DFT results

primitive-mixed CuAu Cu2S4SnZn, -1.2% biaxial strain in the (001) plane | r²SCAN | energy relative to the unstrained cell 1.604 meV/atom | mean in-plane stress, positive in tension -1.106 GPa
zinc blende BP, -3.6% biaxial strain in the (111) plane | r²SCAN | energy relative to the unstrained cell 48.18 meV/atom | mean in-plane stress, positive in tension -19.56 GPa
zircon-type LuO4V, +0.8% biaxial strain in the (001) plane | r2SCAN+rVV10 | energy relative to the unstrained cell 1.423 meV/atom | mean in-plane stress, positive in tension 2.223 GPa
tetragonal BaO2, +1.2% shear strain between [001] and [110] | PET-OMat-S+D3(BJ) (machine-learned potential) | energy relative to the unstrained cell 0.217 meV/atom | shear stress 0.329 GPa
rutile GeO2, +2.4% uniaxial strain along [110] | GGA-PBEsol | energy relative to the unstrained cell 6.267 meV/atom | uniaxial stress, positive in tension 8.921 GPa
zinc-blende CdS (F-43m), +1% uniaxial strain along [110] | Stillinger-Weber (force field) | energy relative to the unstrained cell 0.800 meV/atom | uniaxial stress, positive in tension 1.028 GPa
Al2BeSeTe3 (No. 1), +3% uniaxial strain along [100], other dimensions held | PET-MAD-S 1.6 (machine-learned potential) | energy relative to the unstrained cell 4.637 meV/atom | uniaxial stress, positive in tension 1.774 GPa
CdSeTe4Zn4 (No. 160), +1.2% biaxial strain in the (10-10) plane | PET-MAD-S 1.6 (machine-learned potential) | energy relative to the unstrained cell 2.176 meV/atom | mean in-plane stress, positive in tension 1.010 GPa